film of TaN(10-10) [P-6m2] on D03 LaMg3(110) / r2SCAN+rVV10 / work of separation: 2.49 J/m² / shortest distance across: 2.07 Å / contact potential: 1.75 eV
film of rock-salt KF(100) on orthorhombic Rb2S3(010) / r2SCAN+rVV10 / work of separation: 0.305 J/m² / shortest distance across: 2.79 Å / interface dipole: -0.238 eV
P63mc CdS(10-10) on P63/mmc InSe(0001) / r2SCAN+rVV10 / work of separation: 0.318 J/m² / shortest distance across: 3.07 Å / interface dipole: 0.639 eV
film of rock-salt LiF(100) on orthorhombic RbO(013), lattice match 3 / r2SCAN+rVV10 / work of separation: 0.122 J/m² / shortest distance across: 2.80 Å / interface dipole: 0.279 eV
film of cubic FeCo(110) on cubic NaCl(110), lattice match 2 / r2SCAN+rVV10 (remark: this method failed a lab check: work of separation) / work of separation: 0.596 J/m²
film of tetragonal GeO2(110) on 2H-AgAlO2(10-10) / r2SCAN+rVV10 / work of separation: 0.467 J/m² / shortest distance across: 2.48 Å / interface dipole: -0.0158 eV
P63/mmc C(0001) on C2/m TaAs2(20-1) / r2SCAN+rVV10 / work of separation: 0.371 J/m² / shortest distance across: 3.44 Å / contact potential: -0.794 eV
film of rutile IrO2(110) on cubic NaBr(100) / r2SCAN+rVV10 (remark: this method failed a lab check: work of separation) / work of separation: 0.888 J/m²
P63mc GaN(10-10) on P42/nmc ZrO2(101), fit 2 / r2SCAN+rVV10 / work of separation: 1.43 J/m² / shortest distance across: 1.86 Å / interface dipole: 0.359 eV
Amm2 KNbO3(010) on Pnma LaGaO3(100) / r2SCAN+rVV10 / work of separation: 2.77 J/m² / shortest distance across: 1.97 Å / interface dipole: -1.52 eV
Fm-3m AgBr(100) on P-421m BaTe3(001) / r2SCAN+rVV10 / work of separation: 0.333 J/m² / shortest distance across: 2.91 Å / interface dipole: 0.213 eV
film of hexagonal AlN(10-10) on ferroelectric orthorhombic ZrO2(100) / r2SCAN+rVV10 / work of separation: 2.31 J/m² / shortest distance across: 1.78 Å / interface dipole: -0.469 eV
film of fcc Cu(100) on NaCl-type NdTe(100) / r2SCAN+rVV10 / work of separation: 1.67 J/m² / shortest distance across: 2.69 Å / contact potential: 1.53 eV
P63/mmc Co(0001) on Fm-3m Pt(111) / r2SCAN+rVV10 / work of separation: 4.54 J/m² / shortest distance across: 2.44 Å / contact potential: -0.628 eV
C2/m ZnV2O6(10-1) on P63mc CdSe(10-10) / r2SCAN+rVV10 / work of separation: 0.338 J/m² / shortest distance across: 2.37 Å / interface dipole: -0.227 eV
film of α-Al(100) on cubic SrO(100) / r2SCAN+rVV10 (remark: this method failed a lab check: work of separation) / work of separation: 0.910 J/m²
P63/mmc Na3P(0001) on P-3m1 Ge2Sb2Te5(0001) / r2SCAN+rVV10 / work of separation: 0.442 J/m² / shortest distance across: 3.17 Å / interface dipole: -1.63 eV
film of orthorhombic ZrSi(010) on cubic SrS(100) / r2SCAN+rVV10 (remark: this method failed a lab check: work of separation) / work of separation: 0.573 J/m²
film of cubic KZnF3(100) on tetragonal PbTiO3(100) / r2SCAN+rVV10 / work of separation: 1.63 J/m² / shortest distance across: 2.06 Å / interface dipole: -1.85 eV
film of cubic SrF2(110) on tetragonal Ba2ZrO4(001), lattice match 2 / r2SCAN+rVV10 / work of separation: 0.527 J/m² / shortest distance across: 2.67 Å / interface dipole: 0.530 eV
F-43m ZnSe(110) on Pnma LaRhO3(100), fit 2 / r2SCAN+rVV10 / work of separation: 1.47 J/m² / shortest distance across: 2.04 Å / interface dipole: 0.277 eV
film of hexagonal Hf5Si3(10-10) on rhombohedral ZnSnF6(01-12) / r2SCAN+rVV10 (remark: this method failed a lab check: work of separation) / work of separation: 3.78 J/m²
P63/mmc LiO(0001) on C2/c V2Se9(110) / r2SCAN+rVV10 / work of separation: 0.418 J/m² / shortest distance across: 2.60 Å / interface dipole: -2.23 eV
film of tetragonal SnO(001) on orthorhombic Y3TaO7(010) / r2SCAN+rVV10 / work of separation: 0.555 J/m² / shortest distance across: 3.00 Å / interface dipole: -0.0165 eV
film of tetragonal ZrAl3(001) on cubic CdF2(111) / r2SCAN+rVV10 (remark: this method failed a lab check: work of separation) / work of separation: 1.42 J/m²
film of body-centered tetragonal In(001) on orthorhombic InGaN2(010) [wurtzite (10-10)] / r2SCAN+rVV10 (remark: this method failed a lab check: work of separation) / work of separation: 1.60 J/m²
Pnma YF3(010) on Fm-3m HfO2(110) / r2SCAN+rVV10 / work of separation: 1.27 J/m² / shortest distance across: 2.03 Å / interface dipole: 0.654 eV
film of rhombohedral PdCoO2(0001) on D88 Ti5Si3(10-10), lattice match 2 / r2SCAN+rVV10 / work of separation: 5.89 J/m² / shortest distance across: 2.32 Å / contact potential: 0.811 eV
film of cubic KBr(110) on cubic GaAs(110) / r2SCAN+rVV10 / work of separation: 0.239 J/m² / shortest distance across: 2.56 Å / interface dipole: -1.15 eV
anti-CdI2-type Ta2C(0001)–Ru(0001) interface / r2SCAN+rVV10 / work of separation: 6.19 J/m² / work of adhesion (at most twice the metal's surface energy): 6.19 J/m² / contact angle: 24.7 degrees / spacing: 2.26 Å
film of rhombohedral Al4C3(0001) on cubic SrTiO3(100) / r2SCAN+rVV10 / work of separation: 1.61 J/m² / shortest distance across: 1.91 Å / interface dipole: -0.275 eV
film of rutile IrO2(100) on hexagonal NaO(10-10) / r2SCAN+rVV10 (remark: this method failed a lab check: work of separation) / work of separation: 1.89 J/m²